CaCu₂Pd₂Zn₂ (Imm2) by PET-OMAD-S (machine-learned potential) => transverse speed of sound in a polycrystal 2.143 km/s, elastic Debye temperature 289.9 K
SrCaAu₄Al₂ (C2/m) by PET-OMat-S (machine-learned potential) => transverse speed of sound in a polycrystal 1.700 km/s, elastic Debye temperature 197.9 K